r2SCAN on r2SCAN+rVV10 geometries gives one NO molecule in SiO2 in a low-density amorphous state (at one cell's bottleneck, in a ring of 8 Si and 8 O atoms, centred 2.39 Å from the nearest atom of the undisturbed glass, closest contact N to O 2.58 Å) (remark: not checked against measurements; the glass is a bond-switching model; the search can miss sites where the gas takes an electron or reacts) a barrier to permeation (highest point of the easiest path through the glass, relative to the free gas) of 0.50 eV and a barrier to diffusion (highest point of the easiest path through the glass, relative to the lowest site) of 0.63 eV.
PBE0-D3(BJ) on r2SCAN+rVV10 geometries predicts that one Ne atom in HfAl2O5 with an amorphous structure (at one cell's bottleneck, in a ring of 2 Al, 2 Hf and 4 O atoms, centred 1.65 Å from the nearest atom of the undisturbed glass, closest contact Ne to Al 2.15 Å) (remark: not checked against measurements; a learned potential made the glass) has a barrier to permeation (highest point of the easiest path through the glass, relative to the free gas) of 3.18 eV and a barrier to diffusion (highest point of the easiest path through the glass, relative to the lowest site) of 2.51 eV.